compound  symmetry  case  method  N(E) within ~0.4 eV of E_F [states/eV per atom]
C₈H₈O₂Te₂  P1̄, #2  at 6 GPa  optB88-vdW  0.084